With r2SCAN+rVV10, we obtain for fayalite (iron orthosilicate) a net magnetization of 0.00 μ_B/atom.